rhodium palladium nickel germanide RhPdNi₂Ge₂ (No. 99) | vdW-DF-cx (remark: doubtful: it includes the strain energy of another functional's geometry) | formation energy from the elements: -0.42 eV atom⁻¹
intermetallic Nb₂Mn (No. 139) | PET-OMat-S (machine-learned potential) | formation energy from the elements: -0.05 eV atom⁻¹
Ac1 La1 Se1 Te3 Tl2 (No. 8), Cm ordering, 50% unlike pairs | r²SCAN | formation energy from the elements: -1.42 eV atom⁻¹
MnNiN2 (I-42d) | RPA@r2SCAN | formation energy from the elements: 0.07 eV atom⁻¹